## V2W(10-10) surface (P-3m1), 3.7 Å thick
HSEsol results
remark: doubtful: it includes the strain energy of another functional's geometry
surface energy per unit area: 3.13 J/m2

## Hf3NbAl2 (P-3m1), (10-10) surface, 8.3 Å film
SCAN+rVV10 results
remark: doubtful: it includes the strain energy of another functional's geometry
surface energy per unit area: 2.36 J/m2